## bare W(110) compared with AlN(0001) terminated on its top Al atoms by NH2 (three sites in four) and NH3 (one site in four), initial uptake of tetrakis(dimethylamido)hafnium after the inhibitor 3-hexyne (100 Pa; a layer with a one-molecule gap in each cell wherever it stays), under 10 Pa of precursor
transition-state theory on optB88-vdW//r2SCAN+rVV10 (no better than guessing on published processes) results
remark: r2SCAN+rVV10 missed its lab check on sticking probabilities; first steps on ideal surfaces, not a film's selectivity; this approach missed its lab check on selectivity; uptake on W(110) is rough
log10 of the W(110)/AlN uptake rate ratio at 150 °C: -0.7
log10 of the W(110)/AlN uptake rate ratio at 250 °C: -1.1
log10 of the W(110)/AlN uptake rate ratio at 350 °C: -1.3